When SrAu4Ga (space group Cmcm) is calculated with DFT-r2SCAN, the mean Bader charge (Sr) is 1.45 e, the mean Bader charge (Au) is -0.51 e and the mean Bader charge (Ga) is 0.60 e. When hcp erbium is calculated with DFT-r2SCAN, the shear modulus is 31.9 GPa, the Young's modulus is 77.1 GPa, the Poisson ratio is 0.21, the density is 8.92 g/cm³, the hydrostatic bulk modulus is 44.1 GPa and the universal anisotropy index is 0.05. Experiment gives it a shear modulus of 29.62 GPa (298 K, average of experimental values), a Young's modulus of 73.3 GPa (hcp), a Poisson's ratio of 0.238 (hcp), a density of 9.045 g/cm³ (hcp) and a bulk modulus of 41.1 GPa (298 K, isothermal). We ran DFT-r2SCAN on AlIrY (space group Pnma, no. 62) and found that its elastic constant (C44) is 69.9 GPa, its elastic constant (C55) is 43.2 GPa and its elastic constant (C66) is 28.3 GPa. When Ge₂IrLaMg (space group I4̄m2, no. 119) is calculated with DFT-r2SCAN, the mean Bader charge (La) is 1.50 e, the mean Bader charge (Mg) is 1.60 e, the mean Bader charge (Ir) is -1.39 e and the mean Bader charge (Ge) is -0.85 e. When SrRh2 (space group Fd-3m) is calculated with DFT-r2SCAN, the mean Bader charge (Sr) is 1.29 e and the mean Bader charge (Rh) is -0.64 e. We ran r²SCAN+rVV10 on AgAlSe2 (space group P-4m2) and found that its mean Bader basin volume (Ag) is 23.1 Å³, its mean Bader basin volume (Al) is 6.4 Å³ and its mean Bader basin volume (Se) is 33.7 Å³. We ran DFT-r2SCAN on CuMgPdZr (space group F4̄3m, no. 216) and found that its absorption of a small sphere in water (400 to 700 nm) is 21 μm²/μm³ and its absorption of a small sphere in water (700 to 1350 nm) is 8.5 μm²/μm³. When BaAu4In2 (space group I4/mmm) is calculated with DFT-r2SCAN, the mean Bader basin volume (Ba) is 23.6 Å³, the mean Bader basin volume (Au) is 23.9 Å³ and the mean Bader basin volume (In) is 19.0 Å³. When TaCo3 (space group I4/mmm) is calculated with DFT-r2SCAN, the calculated band gap with spin-orbit coupling is 0.00 eV. When F₆NiRh (space group R3̄, no. 148) is calculated with r²SCAN+U, the shear modulus is 34.0 GPa, the Young's modulus is 81.5 GPa, the Poisson ratio is 0.20, the density is 4.81 g/cm³, the hydrostatic bulk modulus is 42.0 GPa and the universal anisotropy index is 2.5. When Cl₄F₂Rb₂Rh (space group C2/m, no. 12) is calculated with r²SCAN+rVV10, the hole mass (along b) is 4.8 m_e, the hole mass (at 4° from a) is 5.4 m_e and the hole mass (at 4° from the normal to the ab plane) is 17 m_e. We ran DFT-r2SCAN on YMgAu2 (space group P4/mmm) and found that its mean Bader basin volume (Y) is 14.9 Å³, its mean Bader basin volume (Mg) is 6.2 Å³ and its mean Bader basin volume (Au) is 30.2 Å³. We ran DFT-r2SCAN on Mg2Co3Si (space group P63/mmc) and found that its quadrupole coupling size (Co) is 16.2 MHz, its highest NQR line (Co) is 3.27 MHz, its field gradient Vzz (Si) is -4.20 ×10²¹ V/m² and its field gradient's asymmetry (Si) is 0.00. When Cu₄La₃Zn₇ (space group C2/m, no. 12) is calculated with DFT-r2SCAN, the electrons per atom (filled shells, La 5d) is 2.9, the band centre from the Fermi level (filled shells, La 5d) is -2.28 eV, the electrons per atom (filled shells, La 4f) is 0.2, the band centre from the Fermi level (filled shells, La 4f) is -1.55 eV, the electrons per atom (filled shells, Cu 3d) is 9.7 and the band centre from the Fermi level (filled shells, Cu 3d) is -3.14 eV. When Li₄O₆PtRh (space group C2, no. 5) is calculated with r²SCAN shifted to the HSE06 gap, the calculated onset above band gap is 0.06 eV, the onset of direct absorption at 10 per μm is 1.68 eV, the direct absorption at 589 nm is 1.1 per μm and the efficiency of an ideal solar cell 0.5 μm thick by direct absorption is 27.4 %. When Ag₄AlBa (space group P6̄m2, no. 187) is calculated with DFT-r2SCAN, the nearest neighbours (Ag–Al) is 2.76 Å, the nearest neighbours (Ag–Ag) is 2.80 Å and the nearest neighbours (Ba–Ag) is 3.45 Å.